First-principles data

We ran DFT-r2SCAN on BaF₆Fr₂Sr (space group Fm-3m, #225) (under biaxial strain of -1% in the (111) plane) and found that its lowest q = 0 optical phonon frequency ν_opt (minus sign if imaginary) is -67.05 cm⁻¹.
When Ba₃O₇Ti₂ (space group Fmm2, #42) (external pressure of 5 GPa) is calculated with DFT-r2SCAN, the lowest q = 0 optical phonon frequency ν_opt (minus sign if imaginary) is 76.72 cm⁻¹, the relative permittivity εr (electronic contribution, averaged over directions) is 5.126 and the polarization-averaged long-wavelength refractive index is 2.264.